Calculations on CuNiY [Pmma, no. 51] with LDA yield a mean density of states in a window of roughly ±0.2 eV centred on EF of 0.631 states/eV per atom.
With LC-ωPBE, we obtain for AsBiCuK4Li [Cm, no. 8] a computed band-gap energy of 5.3 eV.
With r2SCAN, we obtain for CoMgSn [P4/nmm, no. 129] (remark: doubtful) a Voigt–Reuss–Hill shear modulus of 28.97 GPa, a Young's modulus (Voigt–Reuss–Hill average) of 76.50 GPa, an elastic modulus C11 of 145.6 GPa, an elastic modulus C12 of 17.29 GPa, an elastic modulus C13 of 43.40 GPa and an elastic modulus C33 of 141.2 GPa.
With PBEsol, we obtain for Ba4Br4Si [C2/m, no. 12] (using the Ba4SiCl4 cell parameters) (remark: doubtful: the gap is so narrow that the bands may be crossed or inverted) a computed band-gap energy of 0.0 eV.